First-principles data

ordered Hf₀.₅Zr₀.₅Au₂(100) (C2/m, no. 12) (13.1 Å slab) was studied in DFT (PBEsol), where its surface formation energy equals 1.80 J m⁻².
WTeMoO₉ (P3m1, no. 156) was studied in DFT (PBEsol), where its me* equals 0.58 m_0.
An isolated sheet of Janus PtSSe (P3m1, no. 156) (3-layer) was studied in PBE+D3(BJ), where its cleavage energy Ecl equals 0.74 J m⁻².
Within vdW-DF-cx, the (001) surface of GeSi3 (C2/m) (6.7 Å film, hydrogen-capped) is found to have a CBM depth below vacuum of 3.59 eV.
The (001) surface of karrooite (MgTi2O5) (Cmcm) (15.2 Å film) was studied in DFT (PBE), where its VBM depth below vacuum equals 6.11 eV.
Within MACE-MPA-0 (machine-learned potential), the (110) surface of Fe2CoNi (Pmmm) (8.2 Å film) is found to have a surface formation energy of 2.10 J m⁻².
Within MACE-MPA-0 (machine-learned potential), Co₆Pd(100) (C2/m, no. 12) (7.8 Å slab) is found to have a surface formation energy of 2.48 J m⁻².
The (010) surface of CoFe (P21/m) (16.0 Å film) was studied in PW91, where its vacuum work function equals 4.82 eV.
α-elemental iron(110) (10.0 Å slab) was studied in DFT (PBE), where its surface formation energy equals 2.50 J m⁻². Experiment gives Fe (Im-3m) a mean surface energy of 1.95 J/m².
Within DFT (PBE), BaZrPI (R3m, no. 160) is found to have an average Fermi velocity of 2.120 10⁵ m/s.
BaNCSCl(010) (P2₁/m, no. 11) (9.1 Å slab) was studied in optB86b-vdW (remark: doubtful: it includes the strain energy of another functional's geometry), where its surface formation energy equals 0.42 J m⁻².
anatase hafnium(IV) oxide(001) (I4₁/amd, no. 141) (5.2 Å slab) was studied in HSE06@PBE, where its calculated smallest direct gap equals 5.559 eV. Experimentally, bulk HfO2 (phase not stated) has a smallest direct gap of 5.9 eV.
Within DFT (PBE), AgPdZn₂ (P2/m, no. 10) (remark: doubtful: it includes the strain energy of another functional's geometry) is found to have an energy of mixing ΔE_mix (reference states: AgZn and PdZn, both in space group R-3m) of -13.47 meV/atom.
Within DFT (r2SCAN), an isolated sheet of Sn₂Si₂S₂Te₃Se₃ (remark: doubtful: it includes the strain energy of another functional's geometry) is found to have a ΔE_mix vs. isostructural 2D SnSiSSe₃ and 2D SnSiSTe₃ of 12.17 meV/atom.
Within DFT (PBE), Ga₅AlN₆(10-10) (P31m, no. 157) (14.4 Å slab) is found to have a calculated energy gap of 1.94 eV.
CrTiHfN₃(010) (Imm2, no. 44) (8.6 Å slab) was studied in DFT (PBEsol), where its density of states N(E) averaged over approximately EF ± 0.2 eV equals 0.318 states/eV per atom, its spin polarization near the Fermi level equals -43.98 % and its highest spin magnetic moment among all atomic sites equals 2.653 μB.